Computed values

- Ta at the Σ19 symmetric tilt grain boundary of bcc Mo with boundary plane (116) and tilt axis [1-10], solute coverage of one atom per 0.61 nm²: r2SCAN (remark: not checked against measurements) free-surface segregation energy from a substitutional site in bulk Mo (negative if bound) (solute at its most stable site on either fracture surface) 0.09 eV